ordered Cd0.5Zn0.5S in P3m1, +2% biaxial strain in the (0001) plane by DFT-PBEsol -> hole effective mass (harmonic mean over directions) 0.381 m₀, strain energy Es 5.757 meV per atom, direction-averaged in-plane stress σip (positive for tension) 2.205 GPa
ordered Zr0.5Ti0.5O2 in Cmmm, -0.5% biaxial strain in the (001) plane by DFT-PBEsol -> hole effective mass (harmonic mean over directions) 1.946 m₀, strain energy Es 0.760 meV per atom, direction-averaged in-plane stress σip (positive for tension) -1.804 GPa
Zr3Ge3N8 in R3 by DFT (LDA) (remark: doubtful) -> hole effective mass (harmonic mean over directions) 2.000 m₀
ordered AlTe0.25Se0.5S0.25 in P3m1, +0.75% shear strain between [1-100] and [11-20] by PBE+D3(BJ) -> hole effective mass (harmonic mean over directions) 0.323 m₀, strain energy Es 0.148 meV per atom, shear stress σs 0.250 GPa
Sc4HfGeSi2O14 in Cm by DFT-r2SCAN (remark: doubtful) -> hole effective mass (harmonic mean over directions) 4.291 m₀
Ta2O5 in I4/mmm by DFT-PBEsol (remark: doubtful) -> hole effective mass (harmonic mean over directions) 1.488 m₀
ordered AlSb0.25As0.75 in P-43m by DFT-PBEsol -> hole effective mass (harmonic mean over directions) 0.198 m₀, G_VRH 35.93 GPa, E_Hill 91.34 GPa, elastic modulus C11 99.22 GPa, elastic modulus C12 50.09 GPa
Al2SeS in P-6m2, +4.5% biaxial strain in the (0001) plane by DFT (LDA) -> hole effective mass (harmonic mean over directions) 0.410 m₀
titanium dioxide(B), +2.4% biaxial strain in the (001) plane by DFT (LDA) (remark: doubtful) -> hole effective mass (harmonic mean over directions) 4.259 m₀; vs lab value: unstrained TiO2 (anatase, I41/amd): hole mass = 0.8 m_e (298 K)
chalcopyrite CdSiAs2 in I-42d by AM05 -> hole effective mass (harmonic mean over directions) 0.106 m₀
GeSi2O6 in C222, +2% uniaxial strain along [010] by DFT-PBE (remark: doubtful) -> hole effective mass (harmonic mean over directions) 2.886 m₀
cubic scandium fluoride by BLYP (remark: doubtful) -> hole effective mass (harmonic mean over directions) 3.485 m₀
YLuO3 in Pm-3m by TPSS -> hole effective mass (harmonic mean over directions) 0.731 m₀
Bi4Ti3O12 (bismuth titanate) in C2/m, -0.8% biaxial strain in the (001) plane by DFT-PBE -> hole effective mass (harmonic mean over directions) 1.634 m₀, strain energy Es 1.097 meV per atom, direction-averaged in-plane stress σip (positive for tension) -1.403 GPa
Ti3GeO8 in Cm, -1.5% biaxial strain in the (100) plane by revPBE (remark: doubtful) -> hole effective mass (harmonic mean over directions) 2.537 m₀
In2AlN3 in Cmc21, +0.75% biaxial strain in the (100) plane by PBEsol+D3 -> hole effective mass (harmonic mean over directions) 0.284 m₀, strain energy Es 1.327 meV per atom, direction-averaged in-plane stress σip (positive for tension) 2.066 GPa
WMoSe2Te2 in P-6m2, -0.5% biaxial strain in the (0001) plane by DFT (LDA) (remark: doubtful) -> hole effective mass (harmonic mean over directions) 0.845 m₀
RuO4 (ruthenium tetroxide) in C2/c, +1.5% biaxial strain in the (100) plane, other dimensions held by rev-vdW-DF2 (remark: doubtful) -> hole effective mass (harmonic mean over directions) 4.425 m₀
TiGe3O6 in P4/mmm by RPBE (remark: doubtful) -> hole effective mass (harmonic mean over directions) 1.451 m₀
PbSrHfZrO6 in F-43m by DFT-PBE (remark: doubtful) -> hole effective mass (harmonic mean over directions) 1.496 m₀
ordered Cd0.25Zn0.75S0.625Se0.375 in P3m1, +1.5% biaxial strain in the (11-20) plane, other dimensions held by DFT-PBE -> hole effective mass (harmonic mean over directions) 0.381 m₀
ordered AlTa0.5Nb0.5S4 in C2 by DFT-r2SCAN (remark: doubtful) -> hole effective mass (harmonic mean over directions) 1.115 m₀
LiBiO3 (lithium bismuthate) in R-3c by PBEsol+D3 (remark: doubtful) -> hole effective mass (harmonic mean over directions) 3.027 m₀
BaAl2HfO6 in P4/mmm by r2SCAN+rVV10 -> hole effective mass (harmonic mean over directions) 2.056 m₀
Ca2WMoO8 in C2, -3.6% uniaxial strain along [010], other dimensions held by DFT-PBE -> hole effective mass (harmonic mean over directions) 3.323 m₀, strain energy Es 4.949 meV per atom, uniaxial tensile stress (negative in compression) -2.692 GPa
Cd5PbS6 in Cm by PBE+D3 (remark: doubtful) -> hole effective mass (harmonic mean over directions) 1.510 m₀
ordered Hf0.25Ti0.75O2 in Pmmm by DFT-PBEsol -> hole effective mass (harmonic mean over directions) 2.315 m₀
Ga4Al2SbPAs4 in C2, +2% biaxial strain in the (001) plane, other dimensions held by DFT (LDA) (remark: doubtful: the gap is so narrow that the bands may be inverted) -> hole effective mass (harmonic mean over directions) 0.062 m₀
ordered Sb2Se1.5Te1.25S0.25, 2D slab by DFT-PBE -> hole effective mass (harmonic mean over directions) 0.251 m₀
ordered InP0.875As0.125 in Cm by DFT-PBEsol -> hole effective mass (harmonic mean over directions) 0.117 m₀
ordered Ta0.5Nb0.5VO5 in Pm, at 5 GPa by DFT-r2SCAN -> hole effective mass (harmonic mean over directions) 2.467 m₀
Ca2In2O5 in Ima2, +1% biaxial strain in the (001) plane by PBE+D3 (remark: doubtful: the differences between the cells may be largely numerical noise or rounding) -> hole effective mass (harmonic mean over directions) 0.904 m₀